Simulation summary

tetragonal Al2In2PSb3 in #115 was studied in PBEsol, where its hole mass (harmonic mean over directions) equals 0.103 m_e, its shear modulus (Hill average) equals 27.15 GPa, its Young's modulus (Hill average) equals 69.62 GPa, its elastic constant C11 equals 95.31 GPa and its elastic constant C12 equals 23.67 GPa. Within PBEsol, CaMgRh2N2 in P4/mmm is found to have a density of states within about 0.2 eV of the Fermi level of 0.472 states/eV per atom, a shear modulus (Hill average) of 51.07 GPa, a Young's modulus (Hill average) of 135.4 GPa, an elastic constant C11 of 178.5 GPa, an elastic constant C12 of 31.99 GPa and an elastic constant C13 of 74.36 GPa. Within r²SCAN, monoclinic GaIn2Na3O6 in #12 (lattice parameters set to Ag3In2GaO6 values) is found to have a lowest optical phonon at the zone centre (negative if imaginary) of -142.8 cm⁻¹. tetragonal Hg2BC2 in #139 was studied in optB88-vdW, where its density of states within about 0.2 eV of the Fermi level equals 0.222 states/eV per atom. cubic Mg3Ca in #225 was studied in PET-OMAD-S (machine-learned potential), where its shear modulus (Hill average) equals 15.60 GPa, its Young's modulus (Hill average) equals 39.92 GPa, its elastic constant C11 equals 37.81 GPa, its elastic constant C12 equals 26.39 GPa, its elastic constant C44 equals 29.71 GPa and its Poisson's ratio (Hill average) equals 0.280. monoclinic ThLi2Rb2O4 in #12 was studied in LDA (remark: doubtful), where its hole mass (harmonic mean over directions) equals 3.402 m_e. tetragonal AgNi3Fe2 in #123 was studied in PBEsol (remark: without LO-TO splitting), where its highest zone-center phonon frequency equals 291 cm-1. orthorhombic HfCu2BaS4 in #23 ([100] axis strained by +2.4%, remaining dimensions unchanged) was studied in PBEsol, where its lowest optical phonon at the zone centre (negative if imaginary) equals -25.72 cm⁻¹, its mean electronic relative permittivity equals 6.964 and its long-wavelength refractive index (mean over directions) equals 2.639. VAu3Cu2 in P4/mmm was studied in PBEsol (remark: not the ground state; doubtful), where its lowest optical phonon at the zone centre (negative if imaginary) equals 56.32 cm⁻¹. Within BEEF-vdW, La2Rh in Pnnm is found to have a volume of 33.4 Å³/atom. Within HSE06, WC-type molybdenum mononitride in #187 is found to have a density of states within about 0.2 eV of the Fermi level of 0.418 states/eV per atom and a mean Fermi velocity of 8.264 10⁵ m/s. AlB2-type TiB2 in P6/mmm (-2.25% uniaxial strain along [11-20], other dimensions held) was studied in MS1, where its density of states within about 0.2 eV of the Fermi level equals 0.131 states/eV per atom, its energy relative to the unstrained cell equals 9.604 meV/atom and its uniaxial stress, positive in tension equals -16.11 GPa. Within r²SCAN, Cu5Bi in C2/m (remark: without LO-TO splitting) is found to have a highest zone-center phonon frequency of 211 cm-1. Au3AsTe4 in I-42m (+2.25% biaxial strain in the (001) plane, other dimensions held) was studied in v2-sregTM, where its density of states within about 0.2 eV of the Fermi level equals 0.497 states/eV per atom. rhombohedral Zn2Hg2SSe3 in #160 was studied in PBEsol, where its volume equals 24.6 Å³/atom. cubic Al2IrRh in #225 was studied in HSE06, where its density of states within about 0.2 eV of the Fermi level equals 0.201 states/eV per atom and its mean Fermi velocity equals 6.288 10⁵ m/s. 6H-carborundum was studied in evGW0@r²SCAN, where its calculated band gap equals 2.93 eV. In experiments on it, the band gap is 3.0 eV (6H, 300 K). PdNi3Si4 in Amm2 (-1% biaxial strain in the (100) plane) was studied in r²SCAN, where its calculated band gap equals 0.00 eV. Within r²SCAN, monoclinic W2V in #12 is found to have a mean distance from the W site to its 8 nearest neighbours of 2.691 Å. tetragonal HgCu4O5 in #87 was studied in r²SCAN, where its density of states within about 0.2 eV of the Fermi level equals 0.629 states/eV per atom. Within HSE06, Y4InZn in P4/mmm is found to have a volume of 28.0 Å³/atom. Within LDA, rhombohedral CdBaSe2O6 in #148 is found to have a formation energy of -1.53 eV/atom. orthorhombic Y2La2O4TeSe in #38 was studied in TM, where its volume equals 19.7 Å³/atom. Within PET-OMAD-S (machine-learned potential), LiIrIn2 in Fm-3m (remark: without LO-TO splitting) is found to have a highest zone-center phonon frequency of 319 cm-1.